Ir1 O4 Ta1 [C2/m, monoclinic] by HSE06 -> minimum distance between any two atoms 1.781 angstrom
Co2 Ni3 Pd1 [C2/m, monoclinic] by r2SCAN -> minimum distance between any two atoms 2.445 angstrom
Cu3 Pd4 Sn2 [C2/m, monoclinic] by r2SCAN -> minimum distance between any two atoms 2.522 angstrom
Ir2 Mn1 Te6 [C2/m, monoclinic] by r2SCAN -> minimum distance between any two atoms 2.642 angstrom
As1 In4 N1 P2 [Cm, monoclinic] by r2SCAN -> minimum distance between any two atoms 2.179 angstrom
Ag1 Al3 Ga2 [C2/m, monoclinic] by r2SCAN -> minimum distance between any two atoms 2.814 angstrom
PtPdZn4 [C2/m] by r2SCAN -> minimum distance between any two atoms 2.670 angstrom
Cr2 F8 Mn1 Zn1 [C2/m, monoclinic] by r2SCAN (remark: not the ground state) -> minimum distance between any two atoms 1.971 angstrom
Ge2 Ni2 Pd1 [Pm, monoclinic] by r2SCAN -> minimum distance between any two atoms 2.351 angstrom
In1 N1 Ti3 [C2/m, monoclinic] by r2SCAN -> minimum distance between any two atoms 2.064 angstrom
GdS2 [P21/c] by PBEsol -> minimum distance between any two atoms 2.170 angstrom
At1 Ca1 H1 O1 [C2/m, monoclinic] by HSE06 -> minimum distance between any two atoms 0.968 angstrom
Co1 Ni5 [P2/m, monoclinic] by PBEsol -> minimum distance between any two atoms 2.434 angstrom
Pt1 Ta5 [C2/m, monoclinic] by r2SCAN -> minimum distance between any two atoms 2.819 angstrom
K3LaF6 [C2/m] by HSE06 -> minimum distance between any two atoms 2.324 angstrom
MgZn3O4 [C2/m] by HSE06 -> minimum distance between any two atoms 1.943 angstrom
Ag2 Al1 [C2/c, monoclinic] by r2SCAN -> minimum distance between any two atoms 2.793 angstrom
CdHg4ZnS6 [Cm] by HSE06 -> minimum distance between any two atoms 2.373 angstrom
double perovskite MgLa<sub>2</sub>RhO<sub>6</sub> by r2SCAN -> minimum distance between any two atoms 1.979 angstrom
In1 Sc1 Se3 Zn1 [P2<sub>1</sub>/m, monoclinic] by r2SCAN -> minimum distance between any two atoms 2.420 angstrom
MgSiPAs [Cc] by HSE06 -> minimum distance between any two atoms 2.253 angstrom
Au1 Cl1 Te2 [Cm, monoclinic] by r2SCAN -> minimum distance between any two atoms 2.685 angstrom
Ag2 In1 Sr2 [C2/c, monoclinic] by PBEsol -> minimum distance between any two atoms 2.813 angstrom
Ge3 S2 Se3 Sn2 [Cm, monoclinic] by PBEsol -> minimum distance between any two atoms 2.501 angstrom
Br2 I4 Rb2 Tc1 [C2/m, monoclinic] by r2SCAN -> minimum distance between any two atoms 2.502 angstrom
In3 Pt2 Y2 [C2/m, monoclinic] by r2SCAN -> minimum distance between any two atoms 2.742 angstrom
La1 P2 Sb1 [Cm, monoclinic] by r2SCAN -> minimum distance between any two atoms 2.464 angstrom
La3In2Ga2 [C2/m] by r2SCAN -> minimum distance between any two atoms 2.529 angstrom
Co1 Ni2 Si6 [C2/m, monoclinic] by r2SCAN -> minimum distance between any two atoms 2.296 angstrom
Nb1 P2 Ta1 [Pc, monoclinic] by r2SCAN -> minimum distance between any two atoms 2.529 angstrom
Al2 Ca3 Ge4 [C2/m, monoclinic] by r2SCAN -> minimum distance between any two atoms 2.496 angstrom
Ag2 Si1 Te3 [P2<sub>1</sub>/c, monoclinic] by PBEsol -> minimum distance between any two atoms 2.487 angstrom